Computed values

formula  system  functional  remark  result
monoclinic HfO2  indium dopant on a hafnium site complexed with a sulfur dopant on an oxygen site (In_Hf–S_O), defect charge +1, O site with CN = 3, host d(O–Hf) = 2.04–2.14 Å  DFT (r2SCAN)  such values missed their lab check  initial-state O 1s binding-energy shift from the perfect crystal (one atom 2.0 Å from the defect's centre) 2.19 eV; initial-state O 1s binding-energy shift from the perfect crystal (mean over 2 atoms 2.4 Å from the defect's centre) 0.23 eV; initial-state O 1s binding-energy shift from the perfect crystal (one atom 2.6 Å from the defect's centre) -0.05 eV; initial-state O 1s binding-energy shift from the perfect crystal (one atom 3.2 Å from the defect's centre) 0.30 eV; initial-state O 1s binding-energy shift from the perfect crystal (mean over 2 atoms 3.3 Å from the defect's centre, the lower in value of 2 sorts there) 0.29 eV; initial-state O 1s binding-energy shift from the perfect crystal (one atom 3.3 Å from the defect's centre, the higher in value of 2 sorts there) 0.41 eV
α-cristobalite SiO2(101) with 4.9 single silanols per nm²  surface O atom (bonded to H and Si, and to Al of the adsorbate; 0.1 Å below the adsorbate-free surface's top heavy atom) beside the adsorbed product of the step O-H* + O-AlCl2* → (O)2AlCl* + HCl (earlier: AlCl3 monomer binds at O-H and loses Cl as HCl), coverage 0.61 per nm²  r2SCAN ΔSCF on r2SCAN+rVV10 geometries  its lab check passed, but had no case like this; the product may have lower forms  core-level O 1s binding energy (from the vacuum level of the adsorbate-free surface, calibrated to one measured line) 540.53 eV; core-level O 1s binding-energy shift (relative to the substrate's own line) 2.56 eV; initial-state part of the O 1s shift (relative to the substrate's own line) 2.06 eV; final-state (screening) part of the O 1s shift (relative to the substrate's own line) 0.50 eV